The etch step HCl(g) → Cl (on 1 W) + H (on 1 O) (HCl splitting its H-Cl bond, starting over W and O) on clean m-WO3(001) (cell area 1.08 nm²) was studied in r²SCAN+rVV10, where its lower bound on the transition state's imaginary frequency equals 254 cm-1.
Within r²SCAN+rVV10, the etch step (*O)SiF3 + CF4(g) → *OCF3 + SiF4(g) (CF4 breaking the last Si-O back bond; once the site has reacted with 1 HF) on α-quartz SiO2(0001) surface with 9.7 F atoms/nm² (in-plane cell area of 1.44 nm²) (remark: so low a frequency is only rough) is found to have a lower bound on the transition state's imaginary frequency of 178 cm-1.
Within r²SCAN+rVV10, the reaction BCl3 → BCl2* + Cl* (dissociative adsorption) on bare wurtzite ZnO(10-10) (simulation cell of area 1.34 nm²) (remark: so low a frequency is only rough) is found to have a lower bound on the transition state's imaginary frequency of 116 cm-1.
Within r²SCAN+rVV10, the etch step Cl2(g) → Cl (on a further Ge) + Cl (on the site's neighbour Ge), with the surface's Ge-Ge and Ge-Ge parted, and Ge-H formed (the first reaction of Cl2 near the Ge-Ge back bond of (*Ge)3GeH) on Ge(111), with one H on each top Ge atom (1.25 nm² cell) (remark: so low a frequency is only rough) is found to have a lower bound on the transition state's imaginary frequency of 101 cm-1.